Crystal	Space group	Functional	Remark	Density of states within about 0.2 eV of the Fermi level [states/eV per atom]	Mean Fermi velocity [10⁵ m/s]
AgSi3	P-6m2	rSCAN	doubtful	0.358	10.18